Compound; Space group; Case; Method; Remark; Result
adsorbed Fe cluster of size n = 4 on Ru(0001); -; most stable cluster geometry obtained, surface reaction not included; r2SCAN+rVV10; "this method missed its lab check; a larger cell may hold a lower, longer shape; the program warned about an electronic state; its magnetic state differs between methods"; "per-atom dissociation energy of the supported cluster into isolated adatoms 0.14 eV; energy required to detach a single atom from the cluster onto the bare surface as an isolated adatom 0.23 eV; energy per atom relative to the bulk metal 0.38 eV; cluster binding energy per atom with respect to atoms in vacuum (> 0 if bound) 4.51 eV; dissociation energy into adsorbed 2-atom and 2-atom clusters 0.44 eV"
gaseous ZnH(NHtBu); -; name: (tert-butylamido)hydridozinc; ωB97M-V//ωB97X-D3(BJ); not checked against measurements; "VIE 8.05 eV; adiabatic ionisation potential (AIP) 7.84 eV"
ordered Hf0.5Zr0.5O2; Pc; palladium interstitial (Pd_i), ordered phase of the alloy, lowest-energy point on the hopping path; HSE06; "a rival form or path lies close; not checked against measurements"; "ΔV_rel (q = +2, EF = EV) 19.0 Å3; trace of the relaxation volume tensor for q = +2, EF at the CBM 22.5 Å3"
theta-TaN; -; Fuchs–Sondheimer p = 0, no grain-boundary scattering, averaged over orientations; RPBE + a Boltzmann size-effect model; "not checked against measurements; its bulk resistivity comes from a calculation that missed its lab check"; "resistivity at 295 K for a film thickness of 5 nm 208 μΩ·cm; resistivity at 295 K for a film thickness of 10 nm 133 μΩ·cm; resistivity at 295 K for a film thickness of 20 nm 89.4 μΩ·cm; resistivity at 295 K for a film thickness of 50 nm 58.6 μΩ·cm"
amorphous InGaZnO4 (cooled at 270 K/ps); -; "O atom (bonded to 2 In, 1 Ga and 1 Zn; 2.79 Å from the defect) at an O vacancy (charge 0; the missing O was bonded to 1 In, 1 Ga and 1 Zn; nearest metals Ga at 1.6 Å, In at 2.4 Å, Zn at 2.5 Å, Zn at 2.8 Å and In at 3.0 Å)"; r²SCAN; "not checked against measurements; a learned potential made the glass; it may ionize in a larger cell; with the core hole its sign may differ"; "initial-state O 1s core-level binding energy shift relative to the O average in the defect-free film 0.41 eV; O 1s BE shift (initial state only, same atom, defective minus pristine) -0.02 eV"
5-layer stack of MoS2 in AbA BaB CbC BcB CbC stacking; -; site letters run upward through the stack, cations lowercase and anions uppercase; r2SCAN+rVV10; -; lattice constant a (taken from the isolated layer and kept fixed) 3.171 Å
gaseous Hf(EtCp); -; name: (ethylcyclopentadienyl)hafnium; B2GP-PLYP-D3(BJ)//ωB97X-D3(BJ); "not checked against measurements; spin-contaminated; a ground state's spin is unsure"; "adiabatic ionisation potential (AIP) 5.78 eV; electron affinity (adiabatic) 0.30 eV"
SiClN(C(CH3)(NCH(CH3)2))(CH(CH3)2) on the Co/Si-terminated CoSi(100) surface; -; -; rev-vdW-DF2; -; "shortest N-Si distance (adsorbate N, surface Si) 1.96 Å; shortest H-Co distance (adsorbate H, surface Co) 1.81 Å; shortest Si-Co distance (adsorbate Si, surface Co) 2.22 Å; nearest-neighbor distance from adsorbate Si to surface Si 2.57 Å; shortest Cl-Co distance (adsorbate Cl, surface Co) 2.56 Å; longest intra-adsorbate C-C bond length 1.53 Å"
Rh(CH3C(O)CHC(CH2)O)(CO)2/Rh(211) adsorption system; -; -; rev-vdW-DF2; -; "q_ads (Bader) -0.81 e; ΔΦ upon adsorption (1 adsorbate per 1.78 nm²) 0.11 eV; wavenumber of the stiffest harmonic adsorbate mode 3085 cm^-1"
a-Ga2O3; -; "O atom (bonded to 4 Ga; 3.29 Å from the defect) at an O vacancy holding one H (charge -1; as H on metal; the missing O was bonded to 3 Ga; nearest metals Ga at 1.8 Å, Ga at 1.9 Å, Ga at 2.4 Å, Ga at 3.3 Å and Ga at 3.6 Å)"; HSE06 on r2SCAN geometries; "such values missed their lab check; a learned potential made the glass; metals trap two of the electrons, and in HSE06 such forms are almost never as stable as charge +1; the sign means little, as η is near 1"; ¹⁷O C_Q 2.88 MHz
8-layer WS2 slab with the stacking sequence AbA BcB CaC AbA BcB CaC AbA BcB; -; site letters run upward through the stack, cations lowercase and anions uppercase; HSE06 on r2SCAN+rVV10 geometries; not checked against measurements; "Γ-point valence band edge referenced to the upper vacuum level -5.604 eV; layer-projected weight of the valence band maximum (VBM) on layer 1 from the bottom 0.00 %; layer-projected weight of the valence band maximum (VBM) on layer 2 from the bottom 0.00 %; layer-projected weight of the valence band maximum (VBM) on layer 3 from the bottom 1 %; layer-projected weight of the valence band maximum (VBM) on layer 4 from the bottom 4 %; layer-projected weight of the valence band maximum (VBM) on layer 5 from the bottom 14 %"
gaseous WH2; -; name: tungsten dihydride; binary-encounter-Bethe (BEB) theory on Hartree-Fock orbitals with an ωB97M-V threshold; "not checked against measurements; Hartree-Fock's electronic state may differ from DFT's"; "Maxwellian electron-impact ionization rate coefficient at Te = 2 eV 4.4e-16 m³/s; Maxwellian electron-impact ionization rate coefficient at Te = 3 eV 2.9e-15 m³/s; Maxwellian electron-impact ionization rate coefficient at Te = 5 eV 1.6e-14 m³/s; Maxwellian electron-impact ionization rate coefficient at Te = 10 eV 6.5e-14 m³/s"
Ge-substituted ZrO2 with the tetragonal P42/nmc structure and an Ge cation fraction of 6.25%; -; on a (001) polar-phase template at +3% epitaxial strain, in its own energetically favored orientation, one Zr30Ge2O64 quasirandom configuration; r2SCAN+rVV10; the tetragonal cell is distorted, and is tetragonal only on average; "mean net Bader charge of Ge 2.50 e; mean net Bader charge of Zr 2.68 e; mean net Bader charge of O -1.33 e"
the aqueous cleavage of the Si-Ge bond of SiH2(GeH3)-GeH3 (a cluster model of SiGe) by H3PO4; -; 3 further explicit waters, etchant at 1 mol/L, an alternative to the lowest path found, direct path with no adduct; PBE0-D3(BJ)/SMD//B3LYP-D4; "this method missed its lab check; ωB97M-V's barriers for Ge and SiGe are far above those from measured etch rates"; Gibbs energy of activation at 25 °C taken as the largest increase from the reactants or any preceding minimum 118.8 kJ/mol
amorphous In-Ga-O with In:Ga = 3:1; -; "O atom (neighbours Ga at 1.84 Å (which has 4 O), In at 2.11 Å (5 O), In at 2.21 Å (6 O); 2.57 Å from the defect) at an O vacancy (charge 0; the missing O was bonded to 2 In and 2 Ga; nearest metals Ga at 1.8 Å, In at 1.9 Å, Ga at 2.2 Å, In at 2.7 Å and Ga at 3.3 Å)"; r2SCAN with a full core hole; "such values missed their lab check; a learned potential made the glass; it may ionize in a larger cell"; "O K-edge XAS onset shift vs. the same atom in the defect-free structure 0.03 eV; O K-edge NEXAFS centroid shift referenced to the same atom without the defect 0.06 eV"
the aqueous oxidation of the Si-Si bond of Si(OSiH3)(SiH3)2-SiH3 (a cluster model of silicon under its native oxide) by HO2⁻; -; 3 further explicit waters, etchant at 1 mol/L, multistep oxidation; LC-ωPBE-D3(BJ)/SMD//B3LYP-D4; "this method missed its lab check; in ωB97M-V/SMD it lies below a neighboring minimum, so is no barrier from that side"; Gibbs free energy of the first transition state (Si-O bond formation) relative to the separated reactants at 25 °C 20.6 kJ/mol
C-precovered Mo(110) (8.9 C per nm²) with adsorbed CO; -; simulation cell of 1.12 nm² in the surface plane; optB88-vdW//rev-vdW-DF2; "the same calculation in rev-vdW-DF2 missed its lab check on clean surfaces; the surface itself rearranges; the layer rearranges into a higher form than its reference, and a lower one may exist; the layer has a lower arrangement that the search missed; may include a further rebuilding of the surface"; "adsorption energy E_ads (negative = bound) -2.23 eV; change in adsorption energy relative to the clean surface (positive = weaker binding) -0.32 eV"
rutile TiO2 with 1 Ti replaced by Al and 1 by Ta in a supercell of 8 formula units; -; epitaxial (110) film at a biaxial strain of -2%, most stable of the arrangements tested, Cm phase, in the ideal rutile frame with a ≤ b; LDA; "not checked against measurements; for one orientation of the dopants"; "lattice constant a 4.531 Å; b-axis length 4.531 Å; c lattice parameter 2.870 Å; V_cell/Z 29.46 Å3; max. cell-angle deviation from 90° 1.5 °"
4H-SiC; -; migration of the Ge_Si–v_Si pair, path: the lowest for long-range travel within one plane, charge -2; r²SCAN; "a rival form or path lies close; the pair may not be bound; not checked against measurements"; volume of migration, defined as +∂Em/∂p -0.9 Å3
phosphosilicate glass (P/Si molar ratio 0.125, simulated as Si32P4O74); -; one triplet O2 molecule; PBE0-D3(BJ) on r2SCAN+rVV10 geometries; "not checked against measurements; the glass is a bond-switching model; the search can miss sites where the gas takes an electron or reacts"; "median Ea for permeation (highest transition state on the easiest route through the glass vs. the free gas, n = 5 cells) 0.77 eV; median Ea for diffusion (highest transition state on the easiest route through the glass vs. the most stable site, n = 5 cells) 0.95 eV"
gas-phase DI process e⁻ + Mg(CF3)2 → 2e⁻ + Mg(CF3)⁺ + CF3; -; -; B2GP-PLYP-D3(BJ)//ωB97X-D3(BJ); not checked against measurements; 0 K thermochemical threshold energy 10.24 eV
zinc-blende GaAs; -; carbon-hydrogen pair (C_As–H_i), charge 0, C3v symmetry, local vibrational mode: the 3rd highest of 4, 2-fold degenerate; PBEsol at r2SCAN's lattice; -; harmonic wavenumber for a supercell of 64 lattice sites with single-k-point sampling 550 cm^-1
Cu native-oxide surrogate, Cu2O(100) with 5.6 bridging OH per square nanometer; -; HfI4 adsorbed, cell footprint 1.43 nm², gas pressure set to 10 Pa; transition-state theory on r2SCAN+rVV10; "not checked against measurements; includes a rearrangement of the surface"; log10(θ) at adsorption-desorption equilibrium for the intact molecule, 250 °C, reactions ignored 0.0
Al0.25Ga0.75N(0001) with an overlayer of Al2O3; -; "O atom (bonded to 3 Al at 1.84 to 1.90 Å; 3.0 Å from the defect's centre; 5.3 Å into the amorphous Al2O3 from the interface at the Ga face (0001) of Al0.25Ga0.75N) at an O vacancy (charge 0; 4.8 Å into the amorphous Al2O3 from the interface at the Ga face (0001) of Al0.25Ga0.75N) in a stack"; PBEsol ΔSCF on HSE06 geometries; "atoms' shifts narrowly missed their lab check; one small model of the interface; the glass has partly ordered; atoms move off their sites"; "O 1s binding energy shift relative to the average inside the defect-free amorphous Al2O3 0.01 eV; O 1s ΔBE (initial-state part, ref. mean BE inside a-Al2O3 without the defect) 0.12 eV; ΔBE(O 1s), final-state component, w.r.t. avg. BE inside defect-free a-Al2O3 -0.11 eV"